{"compound": "amorphous SiO2 of ordinary density, built by bond switching", "system": "one CO molecule, at one cell's lowest site, centred 3 Å from the nearest atom of the undisturbed glass, closest contact C to O 2.97 Å, at rest", "method": "r2SCAN+rVV10", "remark": "the glass is a bond-switching model", "largest harmonic wavenumber of the guest species with the host immobilized [cm^-1]": 2180, "2nd highest harmonic frequency of the guest (host atoms fixed) [cm^-1]": 140, "ω_harm of the guest (3rd highest mode, fixed host) [cm^-1]": 130, "4th largest harmonic wavenumber of the guest species with the host immobilized [cm^-1]": 90, "5th largest harmonic wavenumber of the guest species with the host immobilized [cm^-1]": 90, "6th largest harmonic wavenumber of the guest species with the host immobilized [cm^-1]": 60}